At the r2SCAN+rVV10 with HSE06 band edges level, the cadmium self-interstitial in CdBeTe2 in I-42d (growth conditions giving the lowest defect formation energy) shows a formation energy at the VBM for charge state +2 of 0.47 eV, a formation energy at the VBM for charge state +1 of 1.50 eV, a formation energy at the VBM for charge state 0 of 3.07 eV, a formation energy at the VBM for charge state -1 of 5.59 eV and a formation energy at the VBM for charge state -2 of 7.83 eV. At the r2SCAN+rVV10 with HSE06 band edges level, selenium-site arsenic in RbAgSe4 in P212121 (at (0.14, 0.36, 0.82), Wyckoff 4a) shows a (+/0) thermodynamic transition level above the valence band edge of 0.45 eV, a (+/0) thermodynamic transition level below the conduction band edge of 1.50 eV, a (0/-) thermodynamic transition level above the valence band edge of 1.02 eV and a (0/-) thermodynamic transition level below the conduction band edge of 0.93 eV. At the r2SCAN meta-GGA level, the (100) Aurivillius-phase Bi2W2O9 surface in Pbcn (terminated by a half-occupied layer of O over O and W) shows a Δz of surface O (positive away from the slab center) of 0.13 Å. At the r2SCAN with HSE06 band edges level, a boron monovacancy in Ag3BO3 in R-3c (at the chemical potentials of the host's decomposition phases) shows a formation energy at the VBM for charge state +2 of 1.42 eV, a formation energy at the VBM for charge state +1 of 1.77 eV, a formation energy at the VBM for charge state 0 of 2.71 eV, a formation energy at the VBM for charge state -1 of 4.13 eV, a formation energy at the VBM for charge state -2 of 6.03 eV and a formation energy at the VBM for charge state -3 of 8.10 eV. At the r2SCAN meta-GGA level, the (10-11) D024 TiPd3 surface in P63/mmc (terminated by a half-occupied layer of Pd over TiPd3 and, on the other side, terminated by a half-occupied layer of Pd over TiPd) shows an average surface energy of the two slab faces of 2.01 J/m^2 and a mean tensile surface stress τ (in-plane average) of 1.7 N/m. According to HSE06 hybrid DFT, zirconium-site tantalum in 1T-ZrSe2 has a (+/0) thermodynamic transition level above the valence band edge of 0.77 eV and a (+/0) thermodynamic transition level below the conduction band edge of 0.20 eV. At the r2SCAN with HSE06 band edges level, calcium-site lithium in Ca2Mg(PO4)2·2H2O in P-1 (remark: further charges may be stable) shows a PL band width W(300 K) for electron capture by the 0 state of 0.97 eV. According to r2SCAN with HSE06 band edges, niobium-site chromium in Ba2LaNbO6 in C2/m has a no. of unpaired electrons for defect charge +1 of 0.00, a no. of unpaired electrons for defect charge 0 of 1, a no. of unpaired electrons for defect charge -1 of 2 and a no. of unpaired electrons for defect charge -2 of 3. At the r2SCAN meta-GGA level, a pair of Sn_Sr and Sr_Sn antisite defects in Sr3Sn2O7 in Cmcm (charge: 0) shows an E_f (close antisite pair) of 3.91 eV. At the r2SCAN meta-GGA level, the (110) Zr8N7 surface in C2/m (terminated by a half-occupied layer of N over 2 Zr) shows an E_surf of 2.22 J/m^2. At the r2SCAN with HSE06 band edges level, magnesium-site copper in Li4Ca2MgSi2N6 in C2/m shows a (+/0) thermodynamic transition level above the valence band edge of 1.19 eV, a (+/0) thermodynamic transition level below the conduction band edge of 3.40 eV, a (0/-) thermodynamic transition level above the valence band edge of 2.49 eV and a (0/-) thermodynamic transition level below the conduction band edge of 2.10 eV. At the r2SCAN meta-GGA level, the (001) surface of BaCu2S2 in Pnma (ending in CuS over Cu) shows an E_surf of 0.71 J/m^2. According to r2SCAN with HSE06 band edges, titanium-site aluminum in Ca2TiO4 in Pnma (remark: further charges may be stable) has a no. of unpaired electrons for defect charge 0 of 1 and a no. of unpaired electrons for defect charge -1 of 0.00. According to HSE06 hybrid DFT, copper-site dysprosium in CuZn2AlS4 in I-42m (remark: further charges may be stable; 4f levels left out) has a (2+/0) thermodynamic transition level above the valence band edge of 2.25 eV, a (2+/0) thermodynamic transition level below the conduction band edge of 0.83 eV, a (0/2-) thermodynamic transition level above the valence band edge of 3.03 eV and a (0/2-) thermodynamic transition level below the conduction band edge of 0.05 eV. According to r2SCAN+rVV10, K4GeSe4 in P-43n has a V/N of 31.9 Å³/atom. At the r2SCAN with HSE06 band edges level, zinc-site lithium in ZnAl10O16 in R3m (remark: further charges may be stable) shows a no. of unpaired electrons for defect charge 0 of 1 and a no. of unpaired electrons for defect charge -1 of 0.00.